Calculated properties

When Ag7NiO2 (space group #166) is calculated with DFT (r2SCAN), the maximum atomic magnetic moment μ_max is 0.74 Bohr magnetons, the magnetic polarization J is 0.06 T, the absolute value of the spin polarization at E_F is 38 % and the energy gain of the FM state over the most stable alternative spin configuration is 4 meV per magnetic atom.
When Nb6Ti3Se (space group #63) is calculated with r2SCAN+rVV10, the formation enthalpy is -0.24 eV/atom.
When Ru3Ta (space group #221) is calculated with DFT (r2SCAN), the formation enthalpy is -0.20 eV/atom.
When gamma-Fe2SiO4 (space group #227) is calculated with r2SCAN+U, the magnetic polarization J is 0.00 T and the energy gain of the FM state over the most stable alternative spin configuration is -10 meV per magnetic atom.